Calculated properties

DFT-r2SCAN run on Hg4Pb3Se2Te5 (No. 160) finished: volumetric mass density = 6.846 g/cc, mean nearest-neighbour distance = 2.868 Å, cell length a = 4.648 Å, lattice parameter c = 86.32 Å, mean bond length between the Pb site and its 4 nearest neighbours = 3.055 Å
DFT-PBEsol run on FeYC2 (No. 38) finished: volumetric mass density = 5.939 g/cc, mean nearest-neighbour distance = 1.818 Å, cell length a = 3.608 Å, lattice parameter b = 4.497 Å, lattice parameter c = 5.816 Å, mean bond length between the Y site and its 14 nearest neighbours = 2.756 Å
DFT-r2SCAN run on CrInFBrCl (No. 25), spins alternating (001) planes finished: volumetric mass density = 4.456 g/cc, mean nearest-neighbour distance = 2.492 Å
DFT-r2SCAN run on Pt5Yb (No. 191) finished: volumetric mass density = 17.74 g/cc, mean nearest-neighbour distance = 2.734 Å, cell length a = 5.317 Å, lattice parameter c = 4.391 Å, mean bond length between the Yb site and its 6 nearest neighbours = 3.070 Å